Simulation summary

compound  system  theory  remark  result
InGaZnO₄ (amorphous)  O atom (bonded to 2 In and 1 Ga; 3.51 Å from the defect) at an O vacancy (charge +2; the missing O was bonded to 3 In and 1 Zn; nearest metals In at 2.2 Å, Zn at 2.3 Å, In at 2.4 Å, In at 2.6 Å and Ga at 3.1 Å)  r²SCAN  such values missed their lab check; a learned potential made the glass  NQCC C_Q for ¹⁷O 3.97 MHz; EFG asymmetry parameter η 0.78
In₂O₃ (amorphous)  O atom (bonded to 4 In; 3.45 Å from the defect) at an O vacancy (charge 0; the missing O was bonded to 3 In; nearest metals In at 1.8 Å, In at 1.8 Å, In at 2.5 Å, In at 3.4 Å and In at 3.7 Å)  HSE06 on r²SCAN geometries  such values missed their lab check; a learned potential made the glass; the sign means little, as η is near 1  NQCC C_Q for ¹⁷O -2.62 MHz
a-In-Ga-O (cation ratio In:Ga = 1:1)  O atom (bonded to 2 In and 1 Ga; 2.86 Å from the defect) at an O vacancy holding one H (charge -1; as H on metal; the missing O was bonded to 3 In; nearest metals In at 1.6 Å, In at 2.1 Å, Ga at 3.1 Å, In at 3.5 Å and In at 3.6 Å)  LAK on r²SCAN geometries  such values missed their lab check; a learned potential made the glass; it may ionize in a larger cell; metals trap two of the electrons, and in HSE06 such forms are almost never as stable as charge +1  NQCC C_Q for ¹⁷O 4.62 MHz
non-crystalline In–Ga–Zn oxide with [In]:[Ga]:[Zn] = 5:1:3  O atom (bonded to 2 In, 1 Ga and 1 Zn; 3.13 Å from the defect) at interstitial H (charge +1; as a hydroxyl; nearest metals In at 2.6 Å, Zn at 2.6 Å, In at 2.6 Å, In at 2.6 Å and In at 2.7 Å)  r²SCAN  such values missed their lab check; a learned potential made the glass  NQCC C_Q for ¹⁷O -2.53 MHz; EFG asymmetry parameter η 0.81
non-crystalline In–Ga–Zn oxide with [In]:[Ga]:[Zn] = 10:1:1  O atom (bonded to 3 In and 1 Zn; 3.81 Å from the defect) at interstitial H (charge -1; as a hydroxyl; nearest metals In at 2.4 Å, In at 2.5 Å, In at 2.6 Å, In at 2.9 Å and In at 3.1 Å)  r²SCAN  such values missed their lab check; a learned potential made the glass; it may ionize in a larger cell; metals trap two of the electrons, and in HSE06 such forms are almost never as stable as charge +1  NQCC C_Q for ¹⁷O 1.33 MHz; EFG asymmetry parameter η 0.66
non-crystalline In–Ga–Zn oxide with [In]:[Ga]:[Zn] = 1:1:2  O atom (bonded to 2 In, 1 Ga and 1 Zn; 3.87 Å from the defect) at an O vacancy holding one H (charge +1; as H on metal; the missing O was bonded to 3 In and 1 Zn; nearest metals Zn at 1.9 Å, In at 2.2 Å, In at 2.3 Å, In at 2.7 Å and Zn at 3.6 Å)  r²SCAN  such values missed their lab check; a learned potential made the glass; includes a lasting rearrangement of the glass; the sign means little, as η is near 1  NQCC C_Q for ¹⁷O 2.52 MHz; EFG asymmetry parameter η 0.92
non-crystalline In–Ga–Zn oxide with [In]:[Ga]:[Zn] = 4:1:1  O atom (bonded to 2 In and 2 Ga at 1.90 to 2.51 Å), undefected host, quenched structure no. 3  HSE06 on r²SCAN geometries  such values missed their lab check; a learned potential made the glass  NQCC C_Q for ¹⁷O 3.86 MHz
a-In-Zn-O (cation ratio In:Zn = 5:1)  O atom (neighbours In at 2.05 Å (which has 5 O), In at 2.10 Å (6 O), In at 2.19 Å (6 O); H at 2.28 Å; 2.28 Å from the defect) at interstitial H (charge -1; as H on metal; nearest metals In at 1.9 Å, In at 2.0 Å, In at 2.2 Å, In at 3.2 Å and Zn at 3.3 Å)  HSE06 on r²SCAN geometries  such values missed their lab check; a learned potential made the glass; usually not the lowest form at this charge; the sign means little, as η is near 1  NQCC C_Q for ¹⁷O 2.74 MHz; EFG asymmetry parameter η 0.92